First-principles data

At the r2SCAN+rVV10 level, the reaction SiH3Cl → SiH3* + Cl* on a-HfO2 (6.7 OH/nm²) (1.19 nm² supercell) (remark: one patch of a glass that a learned potential made) shows a Bader charge of the reacting Hf atom at the transition state of 2.68 e, a Bader charge of the reacting O atom at the transition state of -1.48 e, a Bader charge of the reacting Si atom at the transition state of 2.91 e and a Bader charge of the reacting Cl atom at the transition state of -0.75 e.